First-principles data

Compound  Symmetry  Theory  Volume per atom [Å^3/atom]
ZrNF  R-3m  r2SCAN+rVV10  13.0